Compound & Space group & Case & Theory & Result & lab value \\
\hline
Ag2HgSiSe3S & Cm, #8 & - & r²SCAN & theoretical density 5.97 g/cc; formation energy with respect to competing phases 33 meV per atom; atomisation energy per atom 3.01 eV atom⁻¹ & - \\
Cu16MgHg7Ge8S32 & Cm & - & r2SCANh & theoretical density 5.31 g/cc; formation energy with respect to competing phases 1 meV per atom & - \\
Ca2Cu2Zn15 & R-3m, #166 & - & GGA-PBEsol & theoretical density 6.82 g/cc; formation energy with respect to competing phases 32 meV per atom; DOS(EF) 0.31 per eV per atom & - \\
Ag2CdSiO4 & P1, #1 & non-spin-polarized & r²SCAN & theoretical density 6.46 g/cc; atomisation energy per atom 4.33 eV atom⁻¹ & - \\
SrBiVO5 & P-1 & - & r2SCAN+U & theoretical density 5.59 g/cc; formation energy with respect to competing phases -23 meV per atom & - \\
copper chromium thiophosphate & C2/c, #15 & - & r2SCAN+rVV10 & theoretical density 3.22 g/cc; formation energy with respect to competing phases 14 meV per atom; atomisation energy per atom 3.83 eV atom⁻¹ & - \\
Ni2Zn3Ge & Fd-3m, #227 & - & r²SCAN & theoretical density 8.25 g/cc; formation energy with respect to competing phases 11 meV per atom; atomisation energy per atom 3.13 eV atom⁻¹; DOS(EF) 0.32 per eV per atom & density = 7.96 g/cm³ (Ni2SiZn3 type, X-ray density, X-ray diffraction) \\
ErZr2Sn & Cmcm, #63 & - & r²SCAN & theoretical density 8.19 g/cc; formation energy with respect to competing phases 163 meV per atom; DOS(EF) 1.00 per eV per atom & - \\
YPt2Si2 & P4/nmm & - & r²SCAN & theoretical density 10.37 g/cc; formation energy with respect to competing phases -63 meV per atom; atomisation energy per atom 6.13 eV atom⁻¹; DOS(EF) 0.44 per eV per atom & - \\
MoTc2P12 & C2/c, #15 & - & r²SCAN & theoretical density 4.74 g/cc; formation energy with respect to competing phases 52 meV per atom; atomisation energy per atom 4.33 eV atom⁻¹ & - \\
PtSc7Hf16N16 & Fmmm, #69 & non-spin-polarized & r²SCAN & theoretical density 10.63 g/cc; atomisation energy per atom 6.80 eV atom⁻¹; DOS(EF) 0.389 per eV per atom & - \\
Hf4Zr3N8 & C2/m, #12 & - & r²SCAN & theoretical density 9.83 g/cc; formation energy with respect to competing phases 31 meV per atom; atomisation energy per atom 7.30 eV atom⁻¹; DOS(EF) 0.21 per eV per atom & - \\